thermal atomic layer deposition of Ru on Ru(0001) using RuCp2 and CH3OH, doses: 10 Pa for 2 s then 100 Pa for 10 s, with 5 s purges by a mean-field microkinetic model on r2SCAN+rVV10//rev-vdW-DF2 (worse than guessing on published processes) (remark: this model missed its lab check; the model has no sink for the precursor's carbon, so any that stays limits growth; no growth of Ru, with solid C favoured; that may be false, as this functional puts deposition too far uphill) => net Ru growth per cycle (100 °C) 0.00 atoms/nm², net Ru growth per cycle (200 °C) 0.00 atoms/nm², net Ru growth per cycle (300 °C) 0.00 atoms/nm², net Ru growth per cycle (400 °C) 0.00 atoms/nm²
one Al atom on substrate-free monolayer 1H-MoSe2 with a Mo-centred vacancy complex that includes all six Se neighbours, three from each face by r2SCAN+rVV10 (remark: this method missed its lab check; the empty opening is metastable) => binding energy (at its deepest site, against the free atom, positive if bound) 6.17 eV, energy relative to bulk Al (at its deepest site) -2.44 eV, energy relative to an adatom on the pristine sheet (at its deepest site) -4.81 eV